InZn2Pt (space group I-4m2); HSEsol+SOC; DOS near E_F (about ±0.2 eV) 0.140 states/eV per atom
CoGaAl2 (space group Cmcm); r2SCAN; DOS near E_F (about ±0.2 eV) 0.364 states/eV per atom
ZrTaC (space group P31m); optB86b-vdW; DOS near E_F (about ±0.2 eV) 0.703 states/eV per atom
Cd2CaSr (space group Amm2); BEEF-vdW; DOS near E_F (about ±0.2 eV) 0.936 states/eV per atom; mean magnitude of the group velocity on the Fermi surface 3.952 10⁵ m/s
VMoS4 (space group P2/m); HSE06+D3(BJ); DOS near E_F (about ±0.2 eV) 0.400 states/eV per atom
RuNbGe (space group P-6m2); PBEsol+SOC; DOS near E_F (about ±0.2 eV) 0.510 states/eV per atom; mean magnitude of the group velocity on the Fermi surface 5.539 10⁵ m/s
ZrTaNb2Ge2 (space group P4mm); LAK; DOS near E_F (about ±0.2 eV) 0.351 states/eV per atom
NiNbSi (space group Imma); PBEsol; DOS near E_F (about ±0.2 eV) 0.666 states/eV per atom; arithmetic mean of the Voigt and Reuss shear moduli 137.3 GPa; Young's modulus (Voigt–Reuss–Hill average) 344.1 GPa; Drude ħω_p (rms average over x, y and z) 3.398 eV; orientation-averaged ρλ product 14.44 10⁻¹⁶ Ω m²; Voigt-Reuss-Hill Poisson ratio ν_VRH 0.253
PdNi3C (space group Pm-3m); r2SCAN; DOS near E_F (about ±0.2 eV) 1.164 states/eV per atom
CoZnB (space group P4/nmm); PBEsol; DOS near E_F (about ±0.2 eV) 0.239 states/eV per atom; arithmetic mean of the Voigt and Reuss shear moduli 91.75 GPa; Young's modulus (Voigt–Reuss–Hill average) 236.9 GPa; C11 295.4 GPa; C12 122.3 GPa; C13 136.3 GPa
Ti3W (space group Pm-3n); HSEsol+SOC; DOS near E_F (about ±0.2 eV) 1.478 states/eV per atom
TiWSiC3 (space group P3m1); PBEsol; DOS near E_F (about ±0.2 eV) 0.378 states/eV per atom; C11 342.0 GPa; C12 145.9 GPa; C13 131.8 GPa; C33 400.8 GPa; C44 -3.80 GPa
Al2Zn4Ag (space group C2/m), fixed MgZn4Al2 cell; LDA (remark: doubtful); DOS near E_F (about ±0.2 eV) 0.340 states/eV per atom
TiMoCu (space group P4/nmm); PBEsol; DOS near E_F (about ±0.2 eV) 0.518 states/eV per atom; arithmetic mean of the Voigt and Reuss shear moduli 86.95 GPa; Young's modulus (Voigt–Reuss–Hill average) 226.0 GPa; C11 309.3 GPa; C12 141.4 GPa; C13 120.2 GPa
Zn3Pt2Sr (space group P6/mmm); rev-vdW-DF2; DOS near E_F (about ±0.2 eV) 0.352 states/eV per atom
Au2Si (space group Cmc21); TM; DOS near E_F (about ±0.2 eV) 0.142 states/eV per atom; E − E(Fm-3m) 2.75 meV per atom